Simulation summary

TiSi in Pnma, stoichiometric crystal by r2SCAN + transition-state theory with r2SCAN vibrations (remark: this method missed its lab check on diffusion in compounds; leaves out a mechanism that could be faster; a lower path may exist) -> Arrhenius activation energy of the b-axis net-transport diffusion coefficient (not the tracer one) of Si at 300 °C 3.10 eV, log10 of the mass-transport (non-tracer) diffusion coefficient of Si along the b axis in cm²/s at 100 °C -43.3, log10 of the mass-transport (non-tracer) diffusion coefficient of Si along the b axis in cm²/s at 300 °C -28.6, log10 of the mass-transport (non-tracer) diffusion coefficient of Si along the b axis in cm²/s at 400 °C -24.6, D_0 of Si for net transport (not tracer), ∥ b 0.05 cm²/s, activation volume for net-transport (non-tracer) diffusion of Si along the b axis 0.82 atomic volumes
rhodium silicide in P213, cubic, stoichiometric composition by RPBE + transition-state theory with r2SCAN vibrations (remark: the same calculation in r2SCAN missed its lab check on diffusion in compounds; a lower path may exist) -> local Arrhenius slope at 300 °C, as an activation energy, of the net-transport (not tracer) diffusivity of Si 1.70 eV, base-10 logarithm of the net-transport diffusion coefficient of silicon, as distinct from its tracer value, in cm²/s at 100 °C -23.8, base-10 logarithm of the net-transport diffusion coefficient of silicon, as distinct from its tracer value, in cm²/s at 300 °C -15.8, base-10 logarithm of the net-transport diffusion coefficient of silicon, as distinct from its tracer value, in cm²/s at 400 °C -13.6